Computed values

| Crystal | System | Theory | Remark | ¹¹⁵In NMR quadrupolar coupling parameter C_Q [MHz] |
|---|---|---|---|---|
| low-density a-InGaZnO4 (ρ = 5.24 g/cm³) | In atom (bonded to 5 O; 2.78 Å from the defect) at interstitial H (charge +1; as a hydroxyl; nearest metals Zn at 2.6 Å, Zn at 2.6 Å, In at 2.8 Å, In at 2.9 Å and Ga at 3.2 Å) | HSE06 on r²SCAN geometries | such values missed their lab check, which had only other elements; a learned potential made the glass | -247 |